Computed values

Formula, System, Functional, Remark, Result
N on O's site near the interface of amorphous Al2O3 on amorphous InGaZnO4, 0.2 Å into the amorphous InGaZnO4 from interface 1, HSE06 hybrid DFT, one site in one model; a metastable level; includes a wider rearrangement of the stack; an unsure charge correction; its depth differs with its charge; this method missed its lab check, Fermi level above the amorphous InGaZnO₄ VBM at which charge states +7 and +6 have equal formation energy 1.51 eV
an O vacancy with added NH near the interface of amorphous SiO2 on amorphous InGaZnO4, 0.3 Å into the amorphous SiO2 from interface 1, HSE06 hybrid DFT, one site in one model; a metastable level; the passivant doesn't stay bonded at the defect; includes a wider rearrangement of the stack; this method missed its lab check, Fermi level above the amorphous InGaZnO₄ VBM at which charge states +2 and +1 have equal formation energy 1.78 eV
substitutional W on an Ga site with added H near the amorphous HfO₂/amorphous InGaZnO₄ interface, "1.4 Å deep in a-InGaZnO₄, measured from interface 1", TASK, one site in one model; one charge is only metastable; the glass itself may hold the carrier; includes a wider rearrangement of the stack; an unsure charge correction; not checked against measurements, Fermi level above the amorphous InGaZnO₄ VBM at which charge states +4 and +3 have equal formation energy 2.96 eV